Simulation summary

Ag4TiGeSe2Te4 in Cm, on the lattice of Ag4SiGeSe2Te4; r²SCAN; calculated minimum vertical band gap 0.504 eV